Relaxed structures from a DFT study of interstitial Mo in Al2O3 (R-3c)

They can include metastable forms and reference structures, such as a clean host or a free molecule. Learned potentials proposed many of the starting structures, and made any amorphous part.

A periodic cell (Al76MoO114, charge -2), relaxed in HSE06:
191
Lattice="4.7596 10.9917 -4.3321 7.1393 -9.6178 -4.3321 -11.8989 -1.374 -4.3321" pbc="T T T"
Al 0.002 -0.016 -11.079
Al 0.001 -2.773 -10.601
Al -2.37 1.384 -10.602
Al 2.372 1.378 -10.593
O -2.797 -3.01 -9.979
O -3.291 0.003 -9.865
O -3.099 -5.439 -9.762
O -0.807 -4.208 -9.78
O 1.657 -2.856 -9.754
O -0.711 -1.271 -9.779
O 1.462 -0.002 -9.755
O -0.716 1.274 -9.777
O -3.099 2.863 -9.752
O -0.919 4.135 -9.751
O 4.014 -1.258 -9.75
O 6.21 -0.003 -9.702
O 4.003 1.26 -9.747
O 1.646 2.861 -9.75
O -3.111 5.385 -9.748
Al -4.743 -5.497 -8.901
Al 0.04 -5.523 -8.905
Al -2.391 -1.415 -8.923
Al 2.377 -1.378 -8.909
Al -4.741 2.714 -8.88
Al -0.006 2.755 -8.912
Al 4.732 2.76 -8.921
Al -2.377 6.871 -8.894
O -4.189 -1.989 -8.788
Al 7.129 -1.406 -8.847
Al -4.781 -0.242 -8.782
Al -2.326 -4.156 -8.523
Al -4.757 -8.239 -8.416
Al 2.381 -4.112 -8.417
Al 0.014 -0.001 -8.448
Al 4.745 -0.012 -8.419
Al 9.54 -0.013 -8.417
Al -2.378 4.123 -8.414
Al 2.364 4.117 -8.427
Al -4.757 8.241 -8.432
O 5.454 1.545 -7.675
O -3.838 -9.624 -7.584
O -6.412 -8.349 -7.583
O -1.674 -8.347 -7.574
O -4.037 -6.764 -7.579
O 0.729 -6.751 -7.57
O -6.218 -5.489 -7.585
O -1.447 -5.505 -7.588
O 3.3 -5.481 -7.561
O -3.998 -4.261 -7.61
O 0.733 -4.227 -7.567
O 5.489 -4.234 -7.571
O -1.681 -2.665 -7.619
O 7.879 -2.667 -7.607
O -6.503 -2.647 -7.615
O 3.107 -2.635 -7.584
O 0.922 -1.386 -7.594
O 5.662 -1.399 -7.632
O -6.594 -0.125 -7.603
O -1.586 -0.103 -7.643
O 3.097 -0.11 -7.582
O 7.88 -0.125 -7.57
O 0.743 1.495 -7.605
O 10.262 1.49 -7.598
O -6.21 2.74 -7.581
O -1.431 2.757 -7.581
O 3.286 2.758 -7.588
O 8.059 2.77 -7.62
O 0.729 4.018 -7.577
O 5.48 4.027 -7.586
O -4.025 4.066 -7.58
O -6.382 5.599 -7.6
O -1.661 5.592 -7.557
O 3.112 5.589 -7.575
O -3.841 6.877 -7.583
O -6.394 8.129 -7.592
O -4.031 9.731 -7.588
O -3.934 1.653 -7.532
O 0.924 6.847 -7.53
O -1.659 8.103 -7.525
Al -4.665 -2.55 -7.193
Al 9.566 -2.806 -6.857
Al 7.097 1.397 -6.893
Al -2.31 1.321 -6.753
Al -7.125 -6.856 -6.726
Al -2.398 -6.853 -6.738
Al 2.38 -6.85 -6.721
Al -0.046 -2.737 -6.747
Al 4.782 -2.719 -6.748
Al -7.171 1.39 -6.738
Al 2.363 1.378 -6.744
Al -4.75 5.517 -6.737
Al -0.006 5.501 -6.728
Al 4.759 5.493 -6.736
Al -2.388 9.603 -6.727
Mo -4.674 -0.137 -6.512
Al -0.007 -5.483 -6.264
Al 2.353 -1.386 -6.271
Al -9.533 2.724 -6.256
Al 4.75 2.743 -6.267
Al 0.006 2.767 -6.266
Al -2.368 6.875 -6.251
Al 7.143 6.857 -6.257
Al 4.763 -5.48 -6.249
Al -4.763 -5.419 -6.247
Al -7.147 -1.405 -6.234
Al -2.506 -1.432 -6.169
Al -4.703 2.791 -6.24
Al 2.369 6.869 -6.237
Al 2.378 -9.616 -6.113
Al 7.256 -1.324 -6.094
O 6.096 0.234 -5.714
O 6.421 2.646 -5.452
O 4.038 -9.725 -5.372
O 1.651 -8.1 -5.387
O 6.409 -8.125 -5.409
O -0.927 -6.864 -5.423
O 3.841 -6.852 -5.41
O -3.108 -5.619 -5.407
O 1.649 -5.597 -5.412
O 6.411 -5.604 -5.406
O -5.517 -4.033 -5.369
O -0.726 -4.023 -5.403
O 4.03 -4.008 -5.41
O -8.101 -2.768 -5.419
O 1.444 -2.75 -5.416
O 6.226 -2.744 -5.423
O -10.265 -1.491 -5.414
O -0.745 -1.507 -5.421
O 3.987 -1.507 -5.435
O -7.894 0.122 -5.397
O 1.622 0.106 -5.432
O -10.453 1.359 -5.412
O -0.864 1.411 -5.41
O 3.767 1.399 -5.429
O -5.73 1.467 -5.364
O -7.893 2.633 -5.411
O 1.636 2.647 -5.417
O -3.086 2.672 -5.356
O -5.454 4.244 -5.4
O -0.724 4.24 -5.404
O 4.038 4.218 -5.42
O -3.295 5.516 -5.398
O 1.47 5.48 -5.404
O 6.231 5.477 -5.416
O -0.726 6.742 -5.403
O 4.043 6.732 -5.419
O 6.401 8.344 -5.431
O 1.654 8.355 -5.387
O 3.843 9.625 -5.416
O -2.913 0.171 -5.292
O -3.226 -2.807 -5.223
O -5.714 -1.461 -5.101
Al 4.769 -8.227 -4.57
Al 2.372 -4.109 -4.572
Al -9.531 -0.011 -4.572
Al -0.026 -0.012 -4.59
Al 4.65 -0.005 -4.598
Al -2.373 4.145 -4.559
Al 2.387 4.11 -4.578
Al 4.77 8.235 -4.59
Al -2.361 -4.163 -4.521
Al -4.76 -2.788 -4.17
Al -4.816 -0.028 -4.249
Al 2.37 -6.841 -4.089
Al -0.011 -2.753 -4.095
Al 4.742 -2.762 -4.101
Al -7.179 1.386 -4.082
Al -2.363 1.411 -4.072
Al 2.339 1.375 -4.094
Al 0.002 5.488 -4.089
Al 4.797 5.481 -4.105
O 0.922 -4.131 -3.25
O 3.09 -2.873 -3.255
O 0.712 -1.268 -3.256
O 3.218 -0.02 -3.269
O 3.137 5.343 -3.283
O 3.365 8.215 -3.328
O 3.115 -5.381 -3.246
O -1.614 -2.878 -3.183
O -4.045 -1.269 -3.152
O -1.45 0.011 -3.216
O -4.023 1.272 -3.18
O 0.713 1.265 -3.242
O -1.644 2.875 -3.222
O 3.076 2.858 -3.245
O 0.918 4.114 -3.245
O -6.256 0.074 -3.115
Al -2.371 -1.386 -2.391
Al 2.357 -1.388 -2.415
Al -0.003 2.75 -2.396
Al -0.006 0.004 -1.933

A periodic cell (Al76MoO114), relaxed in HSE06:
191
Lattice="4.7596 10.9917 -4.3321 7.1393 -9.6178 -4.3321 -11.8989 -1.374 -4.3321" pbc="T T T"
Al 0 0.002 -11.072
Al 0.005 -2.729 -10.589
Al -2.383 1.368 -10.595
Al 2.373 1.366 -10.586
O -0.926 -4.113 -9.771
O 6.217 -0.011 -9.753
O 1.589 2.825 -9.754
O -3.11 -5.379 -9.749
O -3.108 -2.857 -9.75
O 1.656 -2.861 -9.749
O -0.729 -1.261 -9.749
O 4.027 -1.277 -9.742
O -3.301 -0.005 -9.749
O 1.452 -0.006 -9.75
O 4.026 1.226 -9.745
O -0.742 1.251 -9.748
O -3.112 2.856 -9.749
O -0.934 4.123 -9.748
O -3.101 5.388 -9.737
Al 0 -5.496 -9.037
Al -4.756 -5.5 -8.905
Al -2.38 -1.367 -8.904
Al 2.374 -1.375 -8.905
Al 7.134 -1.376 -8.902
Al -4.747 2.734 -8.898
Al -0.032 2.737 -8.906
Al 4.781 2.696 -8.906
Al -2.379 6.875 -8.902
Al -4.76 -8.249 -8.426
Al -2.393 -4.107 -8.431
Al 2.399 -4.118 -8.431
Al -4.759 -0.007 -8.425
Al -0.004 0.003 -8.426
Al 4.753 -0.033 -8.422
Al 9.517 -0.005 -8.424
Al -2.383 4.126 -8.424
Al 2.346 4.077 -8.423
Al -4.754 8.247 -8.425
O -3.84 -9.625 -7.587
O -6.401 -8.362 -7.576
O -1.664 -8.368 -7.601
O -4.038 -6.762 -7.591
O 0.754 -6.761 -7.633
O -6.205 -5.497 -7.58
O -1.473 -5.516 -7.633
O 3.319 -5.501 -7.601
O -4.028 -4.23 -7.58
O 0.719 -4.21 -7.633
O 5.493 -4.235 -7.579
O -6.398 -2.625 -7.581
O -1.655 -2.619 -7.601
O 3.111 -2.641 -7.58
O 7.867 -2.636 -7.58
O -3.838 -1.369 -7.579
O 0.922 -1.366 -7.591
O 5.685 -1.391 -7.581
O 10.445 -1.37 -7.58
O -6.41 -0.113 -7.58
O -1.656 -0.105 -7.587
O 3.102 -0.121 -7.58
O 7.87 -0.119 -7.579
O 5.488 1.415 -7.574
O -4.031 1.483 -7.579
O 0.719 1.48 -7.576
O 10.258 1.475 -7.587
O -6.213 2.739 -7.558
O -1.472 2.744 -7.587
O 3.303 2.729 -7.562
O 8.091 2.726 -7.584
O -4.029 4.006 -7.58
O 0.695 3.996 -7.584
O -6.405 5.616 -7.558
O -1.659 5.61 -7.579
O -3.836 6.871 -7.58
O 0.861 6.906 -7.574
O -6.408 8.133 -7.579
O -1.667 8.138 -7.581
O -4.035 9.727 -7.579
O 5.6 3.83 -7.53
O 2.897 5.601 -7.53
Al -7.129 -6.873 -6.737
Al -2.414 -6.898 -6.738
Al 2.421 -6.886 -6.738
Al 4.764 -2.754 -6.734
Al -4.757 -2.741 -6.734
Al -0.007 -2.704 -6.738
Al 9.505 -2.734 -6.74
Al -7.145 1.355 -6.74
Al -2.378 1.373 -6.739
Al 2.372 1.367 -6.737
Al 7.143 1.364 -6.742
Al -4.74 5.501 -6.74
Al -0.01 5.497 -6.742
Al -2.387 9.617 -6.734
Al 0 -5.496 -6.556
Al 4.76 5.496 -6.44
Al 2.382 -9.629 -6.26
Al -4.77 -5.492 -6.259
Al 4.77 -5.497 -6.254
Al -7.139 -1.376 -6.257
Al -2.383 -1.364 -6.254
Al 2.388 -1.367 -6.259
Al 7.137 -1.373 -6.257
Al -9.538 2.743 -6.257
Al -4.746 2.734 -6.257
Al 4.767 2.704 -6.259
Al -0.004 2.754 -6.263
Al -2.378 6.871 -6.257
Al 2.338 6.886 -6.259
Al 7.174 6.898 -6.259
O -1.023 -7.056 -5.466
O 1.863 -5.602 -5.466
O -0.84 -3.83 -5.467
O 4.036 -9.74 -5.416
O 1.668 -8.141 -5.435
O 6.427 -8.138 -5.416
O 3.899 -6.906 -5.422
O -3.124 -5.618 -5.435
O 6.418 -5.61 -5.418
O -5.498 -4.004 -5.421
O 4.065 -3.996 -5.412
O -8.058 -2.741 -5.409
O -3.332 -2.726 -5.412
O 1.456 -2.729 -5.435
O 6.232 -2.744 -5.41
O -10.244 -1.483 -5.417
O -5.499 -1.475 -5.41
O 4.041 -1.48 -5.421
O -0.728 -1.415 -5.422
O -7.871 0.111 -5.418
O -3.111 0.119 -5.418
O 1.658 0.121 -5.416
O 6.415 0.105 -5.409
O -10.442 1.373 -5.417
O -5.685 1.37 -5.417
O -0.925 1.391 -5.416
O 3.838 1.366 -5.405
O -7.873 2.628 -5.439
O -3.107 2.636 -5.417
O 1.649 2.641 -5.417
O 6.415 2.619 -5.395
O -5.479 4.233 -5.439
O -0.733 4.235 -5.417
O 4.041 4.21 -5.364
O -3.3 5.494 -5.418
O 1.441 5.501 -5.395
O 6.233 5.516 -5.363
O -0.737 6.757 -5.409
O 4.005 6.762 -5.363
O 1.644 8.359 -5.405
O 6.424 8.368 -5.395
O 3.842 9.617 -5.417
Al 4.785 -8.266 -4.574
Al -2.435 -4.115 -4.574
Al 2.414 -4.078 -4.573
Al -9.525 -0.003 -4.572
Al -4.757 0.005 -4.572
Al 0.006 0.033 -4.574
Al 4.764 -0.003 -4.57
Al -2.374 4.119 -4.572
Al 2.361 4.118 -4.566
Al 4.766 8.262 -4.566
Mo 0 -5.496 -4.332
Al 2.435 -6.877 -4.091
Al -4.785 -2.726 -4.09
Al -0.022 -2.696 -4.091
Al 4.791 -2.737 -4.09
Al -7.145 1.356 -4.099
Al -2.375 1.376 -4.094
Al 2.385 1.375 -4.092
Al -0.006 5.499 -4.092
Al 4.76 5.496 -3.959
O 0.733 -1.226 -3.252
O -4.024 1.258 -3.259
O 0.733 1.277 -3.255
O -1.643 2.861 -3.255
O 3.124 -5.373 -3.23
O 1.023 -3.935 -3.198
O -1.668 -2.851 -3.229
O 3.17 -2.825 -3.242
O -4.036 -1.251 -3.248
O -6.222 0.001 -3.248
O -1.457 0.011 -3.244
O 3.308 0.006 -3.247
O 3.104 2.861 -3.248
O 0.92 4.124 -3.247
O 3.099 5.385 -3.226
Al -2.382 -1.363 -2.405
Al 2.386 -1.366 -2.41
Al -0.002 2.747 -2.407
Al 0.007 0.001 -1.931

A periodic cell (Al76MoO114, charge +1, net moment 1 μB), relaxed in HSE06:
191
Lattice="4.7596 10.9917 -4.3321 7.1393 -9.6178 -4.3321 -11.8989 -1.374 -4.3321" pbc="T T T"
Al 0.005 -0.001 -11.074
Al 0.001 -2.748 -10.594
Al -2.358 1.389 -10.604
Al 2.374 1.375 -10.586
O -3.106 -2.861 -9.755
O 1.652 -2.847 -9.752
O -0.719 -1.265 -9.754
O -3.28 -0.019 -9.802
O -3.108 2.869 -9.763
O -3.109 5.384 -9.752
O -3.119 -5.376 -9.746
O -0.925 -4.119 -9.75
O 4.031 -1.265 -9.744
O 1.458 0 -9.749
O 6.211 -0.01 -9.719
O -0.727 1.261 -9.746
O 4.024 1.256 -9.745
O 1.653 2.858 -9.742
O -0.923 4.107 -9.746
Al -4.766 -5.501 -8.902
Al -0.002 -5.483 -8.905
Al -2.346 -1.399 -8.911
Al 2.377 -1.374 -8.905
Al 7.147 -1.396 -8.904
Al 0.007 2.743 -8.901
Al -4.756 2.806 -8.919
Al 4.737 2.752 -8.908
Al -2.391 6.862 -8.903
Al -4.75 0.035 -8.759
Al -4.757 -8.244 -8.423
Al -2.378 -4.135 -8.424
Al 2.386 -4.117 -8.427
Al 0.012 -0.002 -8.429
Al 4.745 -0.017 -8.42
Al 9.542 -0.004 -8.421
Al -2.368 4.13 -8.426
Al 2.377 4.122 -8.422
Al -4.767 8.248 -8.427
O -3.838 -9.618 -7.58
O -6.41 -8.353 -7.584
O -1.661 -8.353 -7.574
O -4.031 -6.771 -7.576
O 0.726 -6.756 -7.573
O -6.219 -5.501 -7.584
O -1.455 -5.499 -7.579
O 3.303 -5.498 -7.586
O -4.026 -4.273 -7.578
O 0.74 -4.241 -7.583
O 5.487 -4.233 -7.579
O -1.611 -2.662 -7.583
O -6.418 -2.633 -7.589
O 3.11 -2.635 -7.584
O 7.868 -2.637 -7.58
O -3.783 -1.525 -7.601
O 0.93 -1.376 -7.584
O 5.684 -1.379 -7.578
O 10.444 -1.373 -7.58
O -6.565 -0.092 -7.613
O -1.647 -0.128 -7.598
O 3.107 -0.114 -7.58
O 7.875 -0.121 -7.606
O 0.734 1.484 -7.584
O 5.476 1.487 -7.607
O 10.254 1.492 -7.583
O -3.934 1.62 -7.631
O 3.3 2.747 -7.582
O -6.211 2.766 -7.602
O -1.43 2.766 -7.581
O 8.067 2.758 -7.609
O 0.739 4.012 -7.575
O 5.48 4.014 -7.585
O -4.031 4.067 -7.589
O -6.414 5.617 -7.585
O -1.65 5.608 -7.577
O 3.11 5.605 -7.58
O -3.836 6.885 -7.582
O 0.927 6.852 -7.57
O -6.412 8.134 -7.586
O -1.652 8.123 -7.565
O -4.033 9.731 -7.583
Al 7.139 1.374 -6.896
Al -7.144 -6.865 -6.742
Al -2.381 -6.87 -6.734
Al 2.38 -6.852 -6.732
Al -4.777 -2.844 -6.726
Al 0.035 -2.764 -6.742
Al 4.756 -2.751 -6.74
Al 9.523 -2.746 -6.739
Al -7.202 1.444 -6.742
Al -2.3 1.39 -6.747
Al 2.378 1.369 -6.739
Al -4.764 5.538 -6.742
Al -0.001 5.489 -6.731
Al 4.76 5.503 -6.744
Al -2.401 9.603 -6.725
Mo -4.76 0 -6.498
Al -4.755 -5.538 -6.254
Al -0.004 -5.498 -6.257
Al 4.763 -5.492 -6.256
Al -2.317 -1.445 -6.255
Al 2.38 -1.375 -6.261
Al 7.14 -1.392 -6.265
Al -9.554 2.764 -6.254
Al -4.742 2.844 -6.271
Al 0.027 2.766 -6.254
Al 4.737 2.761 -6.271
Al -2.375 6.865 -6.255
Al 2.38 6.863 -6.252
Al 7.14 6.877 -6.265
Al -7.219 -1.39 -6.25
Al 2.38 -9.618 -6.1
O 6.389 0.12 -5.464
O 6.421 2.677 -5.476
O 4.043 -9.731 -5.389
O 1.645 -8.123 -5.391
O 6.412 -8.129 -5.416
O -0.925 -6.871 -5.416
O 3.835 -6.865 -5.418
O -3.105 -5.617 -5.411
O 1.651 -5.607 -5.416
O 6.409 -5.609 -5.412
O -5.488 -4.067 -5.408
O -0.724 -4.016 -5.413
O 4.032 -4.01 -5.417
O -8.089 -2.766 -5.415
O -3.308 -2.766 -5.395
O 1.467 -2.753 -5.421
O 6.216 -2.746 -5.41
O -5.585 -1.62 -5.365
O -10.253 -1.484 -5.413
O -0.698 -1.501 -5.415
O 4.027 -1.491 -5.42
O -7.872 0.128 -5.399
O -2.954 0.092 -5.383
O 1.654 0.112 -5.418
O -10.449 1.376 -5.412
O -0.882 1.396 -5.413
O 3.834 1.374 -5.426
O -5.736 1.525 -5.395
O -3.101 2.633 -5.407
O 1.662 2.64 -5.414
O -7.908 2.662 -5.413
O -0.725 4.237 -5.412
O 4.03 4.238 -5.414
O -5.493 4.273 -5.419
O -3.3 5.501 -5.412
O 1.456 5.495 -5.409
O 6.212 5.513 -5.427
O -0.727 6.754 -5.412
O 4.029 6.76 -5.417
O 1.66 8.352 -5.411
O 6.401 8.353 -5.421
O 3.839 9.619 -5.414
Al 4.774 -8.227 -4.576
Al -2.371 -4.137 -4.565
Al 2.382 -4.119 -4.577
Al -9.531 0.002 -4.567
Al 0.011 -0.003 -4.572
Al 4.725 -0.015 -4.578
Al -2.375 4.129 -4.57
Al 2.378 4.128 -4.57
Al 4.762 8.243 -4.575
Al -4.769 -0.035 -4.238
Al 2.372 -6.848 -4.092
Al -4.763 -2.806 -4.077
Al 0.002 -2.754 -4.094
Al 4.755 -2.755 -4.094
Al -7.173 1.399 -4.085
Al -2.345 1.389 -4.087
Al 2.369 1.377 -4.092
Al -0.002 5.493 -4.088
Al 4.75 5.511 -4.099
O 3.107 -5.38 -3.252
O 0.923 -4.121 -3.255
O 3.105 -2.863 -3.253
O 3.262 -0.022 -3.251
O 3.104 5.39 -3.251
O -1.65 -2.864 -3.25
O -4.041 -1.303 -3.188
O 0.718 -1.266 -3.25
O -6.239 0.019 -3.194
O -1.455 0 -3.239
O -4.009 1.254 -3.2
O 0.726 1.262 -3.247
O -1.647 2.865 -3.244
O 3.077 2.875 -3.249
O 0.913 4.127 -3.244
Al -2.357 -1.387 -2.393
Al 2.352 -1.392 -2.41
Al 0 2.749 -2.403
Al 0.002 0.005 -1.925

A periodic cell (Al76MoO114, charge +4, net moment 2 μB), relaxed in HSE06:
191
Lattice="4.7596 10.9917 -4.3321 7.1393 -9.6178 -4.3321 -11.8989 -1.374 -4.3321" pbc="T T T"
Al 0.029 -0.022 -11.042
Al 0.005 -2.76 -10.58
Al 2.385 1.384 -10.581
Al -2.379 1.374 -10.335
O -3.104 -2.869 -9.753
O 4.025 -1.26 -9.754
O 1.466 0.002 -9.751
O 4.045 1.269 -9.761
O 1.659 2.868 -9.754
O -3.114 5.389 -9.751
O -3.105 -5.391 -9.745
O -0.923 -4.125 -9.741
O 1.65 -2.859 -9.746
O -0.713 -1.271 -9.744
O -3.315 -0.018 -9.707
O 6.192 -0.031 -9.735
O -0.706 1.261 -9.708
O -3.118 2.879 -9.708
O -0.922 4.138 -9.746
Al -4.746 -5.476 -8.897
Al -0.003 -5.485 -8.91
Al -2.367 -1.408 -8.911
Al 2.386 -1.376 -8.912
Al 7.121 -1.391 -8.887
Al 4.739 2.75 -8.896
Al -4.796 2.754 -8.911
Al 0.025 2.776 -8.912
Al -2.382 6.876 -8.912
Al -4.705 -8.192 -8.362
Al -2.377 -4.128 -8.417
Al 2.372 -4.103 -8.433
Al 9.528 -0.07 -8.365
Al -4.784 -0.028 -8.417
Al 0.037 -0.006 -8.417
Al 4.748 0.002 -8.42
Al 9.517 2.737 -8.434
Al 2.385 4.127 -8.417
Al -2.393 4.156 -8.417
Al -4.756 8.233 -8.419
O -3.857 -9.621 -7.59
O -1.661 -8.355 -7.587
O 0.695 -6.755 -7.594
O -4.014 -6.734 -7.575
O -6.211 -5.503 -7.598
O -1.456 -5.49 -7.574
O 3.343 -5.514 -7.563
O -4.029 -4.232 -7.582
O 0.741 -4.244 -7.565
O 5.495 -4.238 -7.587
O -6.416 -2.637 -7.587
O -1.645 -2.642 -7.577
O 3.116 -2.639 -7.583
O 7.872 -2.628 -7.585
O -3.837 -1.391 -7.583
O 0.932 -1.375 -7.574
O 5.689 -1.364 -7.583
O 10.453 -1.397 -7.578
O -6.418 -0.12 -7.574
O -1.641 -0.131 -7.62
O 3.111 -0.115 -7.588
O 7.872 -0.096 -7.585
O -4.053 1.487 -7.621
O 0.744 1.494 -7.583
O 5.492 1.495 -7.6
O -6.225 2.746 -7.578
O 3.301 2.748 -7.582
O -1.445 2.766 -7.621
O -4.047 4.019 -7.584
O 0.732 4.017 -7.579
O 5.46 4.013 -7.576
O -6.41 5.607 -7.582
O -1.655 5.617 -7.575
O 3.105 5.605 -7.575
O -3.837 6.872 -7.588
O 0.924 6.881 -7.569
O -6.419 8.131 -7.598
O -1.654 8.139 -7.584
O -4.043 9.733 -7.584
O -6.359 -8.346 -7.497
O 10.231 1.43 -7.493
O 8.023 2.787 -7.496
Al -2.38 1.374 -6.993
Al 2.252 -6.765 -6.758
Al -2.368 -6.862 -6.728
Al -7.133 -6.834 -6.711
Al -4.768 -2.758 -6.749
Al 9.52 -2.76 -6.729
Al 0.01 -2.747 -6.747
Al 4.76 -2.695 -6.745
Al -7.144 1.364 -6.747
Al 2.393 1.372 -6.749
Al 7.105 1.359 -6.71
Al -4.764 5.507 -6.748
Al -0.007 5.504 -6.748
Al 4.748 5.502 -6.727
Al -2.423 9.593 -6.745
Al -0.043 -5.469 -6.251
Al 4.796 -5.333 -6.252
Al -7.151 -1.381 -6.268
Al -2.386 -1.409 -6.285
Al 2.391 -1.38 -6.269
Al -9.476 2.773 -6.251
Al -4.789 2.77 -6.286
Al 0.035 2.763 -6.287
Al 2.379 6.817 -6.251
Al -2.381 6.882 -6.268
Al 2.232 -9.679 -6.233
Al -4.751 -5.486 -6.248
Al 7.146 -1.382 -6.248
Al 4.746 2.75 -6.247
Al 7.129 6.869 -6.249
O -3.16 0.103 -5.499
O -0.884 1.335 -5.501
O -3.092 2.692 -5.504
O 3.954 -9.673 -5.371
O 6.359 -8.22 -5.372
O 1.695 -8.099 -5.435
O -0.913 -6.864 -5.414
O 3.971 -6.858 -5.378
O -3.104 -5.607 -5.409
O 1.674 -5.613 -5.412
O 6.423 -5.644 -5.432
O -5.49 -4.012 -5.415
O -0.732 -3.998 -5.411
O 4.02 -3.98 -5.406
O -8.063 -2.753 -5.422
O 6.216 -2.76 -5.427
O -3.309 -2.741 -5.399
O 1.452 -2.739 -5.409
O -10.214 -1.489 -5.403
O -5.506 -1.509 -5.421
O -0.744 -1.47 -5.407
O 4.034 -1.483 -5.421
O -7.859 0.112 -5.41
O 1.679 0.109 -5.42
O 6.408 0.104 -5.417
O -10.453 1.361 -5.415
O -5.662 1.377 -5.407
O 3.838 1.374 -5.415
O -7.856 2.633 -5.413
O 1.647 2.627 -5.396
O 6.395 2.628 -5.413
O -5.48 4.235 -5.398
O -0.732 4.218 -5.412
O 4.029 4.236 -5.409
O -3.313 5.519 -5.418
O 1.45 5.486 -5.413
O 6.207 5.497 -5.423
O -0.733 6.75 -5.412
O 4.024 6.761 -5.414
O 1.645 8.36 -5.409
O 6.398 8.366 -5.431
O 3.797 9.636 -5.434
Al -2.389 -4.129 -4.576
Al 2.378 -4.099 -4.558
Al -4.814 -0.052 -4.635
Al -9.498 -0.005 -4.556
Al 0.07 -0.023 -4.641
Al 4.755 -0.005 -4.58
Al -2.378 1.385 -4.562
Al 2.391 4.12 -4.576
Al -2.389 4.192 -4.631
Al 4.768 8.225 -4.564
Al -4.773 -2.768 -4.1
Al 0.002 -2.771 -4.106
Al 4.769 -2.741 -4.089
Al -7.16 1.379 -4.108
Al 2.4 1.372 -4.1
Al 0.019 5.513 -4.11
Al 4.753 5.498 -4.084
Al 2.31 -6.847 -4.023
O 3.123 -5.399 -3.257
O 0.928 -4.13 -3.255
O -1.64 -2.89 -3.258
O 3.112 -2.872 -3.253
O 0.706 -1.257 -3.253
O -1.592 -0.011 -3.286
O 3.293 -0.006 -3.25
O -3.979 1.35 -3.292
O -1.575 2.803 -3.293
O 0.947 4.153 -3.261
O -4.043 -1.226 -3.232
O -6.205 0.013 -3.249
O 0.685 1.23 -3.23
O 3.094 2.853 -3.235
O 3.115 5.382 -3.242
Al -2.416 -1.536 -2.412
Al 2.423 -1.401 -2.413
Al 0.148 2.809 -2.431
Mo -2.38 1.374 -2.166
Al 0.127 -0.104 -1.906
